Calculations on InGaO3 (Cm) (-3% biaxial strain in the (100) plane) with DFT-PBE (remark: doubtful) yield a hole effective mass (harmonic mean over directions) of 2.323 m0.